Computed values

GGA-PBEsol predicts that P incorporated on the Si sublattice (P_Si) in β-Si3N4 [P6_3/m] (-3 charge state, P relaxes to an interstitial-like position next to the vacated site) has a closest P···N contact distance among N atoms adjacent to P or to its site before relaxation of 1.79 Å, a radial force constant for the shortest P–N contact (counting N atoms neighbouring P or its unrelaxed site) of 10.7 eV/Å², a P–N distance for the 2nd nearest N atom among the neighbors of P and of its initial site of 1.80 Å, a longitudinal force constant between P and the 2nd nearest of the N atoms neighboring it or its starting site of 12.6 eV/Å², a closest P···Si contact distance among Si atoms adjacent to P or to its site before relaxation of 2.25 Å and a radial force constant for the shortest P–Si contact (counting Si atoms neighbouring P or its unrelaxed site) of 7.4 eV/Å².